Simulation summary

HSE06 hybrid DFT predicts that a neutral Hg vacancy (next to 1 S and 3 Se) in Hg4SSe3 in Pmm2 (32-atom cell, from the pure elements) (remark: doubtful: it includes the strain energy of another functional's geometry) has a formation energy of 2.84 eV.
r2SCAN meta-GGA predicts that Te_S in tin(II) sulfide in P2_1/m, No. 11 (1 of 16 replaced) (remark: doubtful: it includes the strain energy of another functional's geometry) has a substitution energy of 0.72 eV.